Calculated properties

We ran PBEsol on HSE06 geometries on a regular Si-Si bond with added 2 F (charge 0; 0.6 Å into the Si from the interface; nearest its centre are Si at 1.3 Å, O at 1.6 Å and O at 1.6 Å) in a stack of model structure 3 for the SiO2-on-Si(001) system (remark: atoms' shifts narrowly missed their lab check; one small model of the interface; atoms move off their sites) and found that its initial-state Si 2p XPS shift produced by the defect at a single atomic site 4.9 Å from its center is -0.01 eV, its initial-state O 1s XPS shift produced by the defect at a single atomic site 5.0 Å from its center is -0.11 eV and its initial-state Si 2p XPS shift produced by the defect at a single atomic site 5.4 Å from its center is -0.05 eV.
We ran rev-vdW-DF2 on the band of the S-H stretch of SH bonded to three Zn (2 modes per cell) on (110) face of zinc-blende ZnS covered with one H2S per outermost zinc atom, with one in three molecules dissociated into SH and H (1.2 nm² supercell) and found that its bond length averaged over the stretching bonds is 1.365 Å.